According to r²SCAN+D4, Hg2SCN [Cm, #8] has a crystallographic density D_x of 6.83 g/cc and a signed distance to the hull of all other phases (positive above) of 343 meV per atom. According to DFT-r2SCAN, chalcopyrite NaPN2 [I-42d, #122] has a crystallographic density D_x of 3.17 g/cc, a signed distance to the hull of all other phases (positive above) of -210 meV per atom and an energy of cohesion of 4.31 eV atom⁻¹. According to DFT-r2SCAN, AlNaSiS4 [I222, #23] has a crystallographic density D_x of 2.09 g/cc. According to DFT-r2SCAN, FeTe2 [Pa-3, #205] has a crystallographic density D_x of 6.97 g/cc, a signed distance to the hull of all other phases (positive above) of 47 meV per atom, an energy of cohesion of 3.11 eV atom⁻¹ and an electronic density of states at the Fermi level N(E_F) of 0.46 per eV per atom. When FeTe2 (Pnnm) is measured, the density is 8.094 g/cm³ (300 K) and the cohesive energy is 3.02 eV per atom (atomization enthalpy at 298 K, from formation enthalpy). At the r²SCAN+rVV10 level, Tl2Te2Br [Immm, #71] shows a crystallographic density D_x of 7.32 g/cc, a signed distance to the hull of all other phases (positive above) of 29 meV per atom, an energy of cohesion of 2.70 eV atom⁻¹ and an electronic density of states at the Fermi level N(E_F) of 0.18 per eV per atom. According to r²SCAN+rVV10, Na2SbAsSe4 [P-1] has a crystallographic density D_x of 4.36 g/cc, a signed distance to the hull of all other phases (positive above) of 14 meV per atom and an energy of cohesion of 3.05 eV atom⁻¹. At the DFT-r2SCAN level, GaBe2CuS4 [I-42m, #121] shows a crystallographic density D_x of 3.53 g/cc, a signed distance to the hull of all other phases (positive above) of 27 meV per atom and an energy of cohesion of 4.21 eV atom⁻¹. At the DFT-r2SCAN level, Al2CuCo [Cmme, #67] shows a crystallographic density D_x of 6.03 g/cc, an energy of cohesion of 4.30 eV atom⁻¹ and an electronic density of states at the Fermi level N(E_F) of 0.10 per eV per atom. According to r²SCAN+D4, Hg2SbF7 [C2/m, #12] has a crystallographic density D_x of 6.14 g/cc and a signed distance to the hull of all other phases (positive above) of -16 meV per atom. According to DFT-r2SCAN, Li2Ag5In [I4/mmm] has a crystallographic density D_x of 8.10 g/cc, an energy of cohesion of 2.64 eV atom⁻¹ and an electronic density of states at the Fermi level N(E_F) of 0.237 per eV per atom. According to r²SCAN+rVV10, Ba3Br5F [Amm2, #38] has a crystallographic density D_x of 5.08 g/cc, a signed distance to the hull of all other phases (positive above) of 44 meV per atom and an energy of cohesion of 4.48 eV atom⁻¹. According to r²SCAN+rVV10, Ti2CSb2 [I4/mmm, #139] has a crystallographic density D_x of 5.35 g/cc, a signed distance to the hull of all other phases (positive above) of 531 meV per atom, an energy of cohesion of 4.77 eV atom⁻¹ and an electronic density of states at the Fermi level N(E_F) of 0.40 per eV per atom. According to DFT-r2SCAN, GaZr2 [P63/mmc, #194] has a crystallographic density D_x of 7.00 g/cc, a signed distance to the hull of all other phases (positive above) of 39 meV per atom, an energy of cohesion of 5.23 eV atom⁻¹ and an electronic density of states at the Fermi level N(E_F) of 0.92 per eV per atom. At the DFT-r2SCAN level, Ag6CaP [Cmcm, #63] shows a crystallographic density D_x of 8.06 g/cc, a signed distance to the hull of all other phases (positive above) of 46 meV per atom, an energy of cohesion of 3.12 eV atom⁻¹ and an electronic density of states at the Fermi level N(E_F) of 0.19 per eV per atom. According to DFT-r2SCAN, NaBCl4 [I-42m, #121] has a crystallographic density D_x of 2.08 g/cc, a signed distance to the hull of all other phases (positive above) of 13 meV per atom and an energy of cohesion of 3.51 eV atom⁻¹. According to DFT-r2SCAN, Sc4SnCN2 [P3m1] has a crystallographic density D_x of 4.76 g/cc, a signed distance to the hull of all other phases (positive above) of 69 meV per atom, an energy of cohesion of 5.96 eV atom⁻¹ and an electronic density of states at the Fermi level N(E_F) of 0.17 per eV per atom. At the rev-vdW-DF2 level, NbTaS6 [Pm, #6] shows a crystallographic density D_x of 5.36 g/cc, a signed distance to the hull of all other phases (positive above) of 36 meV per atom and an electronic density of states at the Fermi level N(E_F) of 0.26 per eV per atom. According to DFT-r2SCAN, cubic MoMgSr2O6 has a crystallographic density D_x of 5.28 g/cc, a signed distance to the hull of all other phases (positive above) of 5 meV per atom and an energy of cohesion of 5.69 eV atom⁻¹. According to DFT-r2SCAN, SnPdNiMg [F-43m, #216] has a crystallographic density D_x of 8.21 g/cc, a signed distance to the hull of all other phases (positive above) of 56 meV per atom, an energy of cohesion of 3.85 eV atom⁻¹ and an electronic density of states at the Fermi level N(E_F) of 0.42 per eV per atom. According to r²SCAN+rVV10, Pd2SrAs2 [P4/mmm, #123] has a crystallographic density D_x of 7.52 g/cc, a signed distance to the hull of all other phases (positive above) of 20 meV per atom, an energy of cohesion of 4.22 eV atom⁻¹ and an electronic density of states at the Fermi level N(E_F) of 0.26 per eV per atom. According to DFT-r2SCAN, Ba3Ti2O7 [I4/mmm] has a crystallographic density D_x of 6.01 g/cc, a signed distance to the hull of all other phases (positive above) of 7 meV per atom and an energy of cohesion of 6.28 eV atom⁻¹. According to r²SCAN+rVV10, ThLa4 [I4/mmm, #139] has a crystallographic density D_x of 7.51 g/cc, a signed distance to the hull of all other phases (positive above) of 15 meV per atom, an energy of cohesion of 4.64 eV atom⁻¹ and an electronic density of states at the Fermi level N(E_F) of 1.41 per eV per atom. At the r²SCAN+rVV10 level, Be12Pt [I4/mmm, #139] shows a crystallographic density D_x of 4.62 g/cc, a signed distance to the hull of all other phases (positive above) of 131 meV per atom, an energy of cohesion of 4.15 eV atom⁻¹ and an electronic density of states at the Fermi level N(E_F) of 0.13 per eV per atom. In experiments on it, the density is 4.521 g/cm³ (X-ray density). According to r²SCAN+D4, AgNOF6 [R3, #146] has a crystallographic density D_x of 3.61 g/cc. At the r²SCAN+rVV10 level, AcAuBi2 [I4/mmm] shows a crystallographic density D_x of 11.85 g/cc, a signed distance to the hull of all other phases (positive above) of 83 meV per atom, an energy of cohesion of 3.90 eV atom⁻¹ and an electronic density of states at the Fermi level N(E_F) of 0.42 per eV per atom. At the r²SCAN+rVV10 level, Ni3Hf3Sb4 [I-43d, #220] shows a crystallographic density D_x of 10.88 g/cc, a signed distance to the hull of all other phases (positive above) of 26 meV per atom and an energy of cohesion of 5.23 eV atom⁻¹. According to DFT-r2SCAN, LiHo2Ni2B6 [Cmmm] has a crystallographic density D_x of 7.37 g/cc, a signed distance to the hull of all other phases (positive above) of 42 meV per atom and an electronic density of states at the Fermi level N(E_F) of 0.23 per eV per atom. According to DFT-r2SCAN, TlBe2BO3F2 [R32, #155] has a crystallographic density D_x of 4.74 g/cc, a signed distance to the hull of all other phases (positive above) of -26 meV per atom and an energy of cohesion of 5.69 eV atom⁻¹. At the DFT-r2SCAN level, CsLi2N3H6 [Cmcm, #63] shows a crystallographic density D_x of 2.47 g/cc, a signed distance to the hull of all other phases (positive above) of -1 meV per atom and an energy of cohesion of 3.21 eV atom⁻¹. At the DFT-r2SCAN level, Li2CoIn [I-4m2] shows a crystallographic density D_x of 5.00 g/cc, a signed distance to the hull of all other phases (positive above) of 219 meV per atom, an energy of cohesion of 2.62 eV atom⁻¹ and an electronic density of states at the Fermi level N(E_F) of 0.40 per eV per atom. At the DFT-r2SCAN level, Ni2ThH2 [P6/mmm, #191] shows a crystallographic density D_x of 10.33 g/cc, a signed distance to the hull of all other phases (positive above) of 78 meV per atom, an energy of cohesion of 4.37 eV atom⁻¹ and an electronic density of states at the Fermi level N(E_F) of 0.46 per eV per atom. According to rev-vdW-DF2, K3H2 [P-3m1] has a crystallographic density D_x of 1.31 g/cc, a signed distance to the hull of all other phases (positive above) of 51 meV per atom and an electronic density of states at the Fermi level N(E_F) of 0.17 per eV per atom.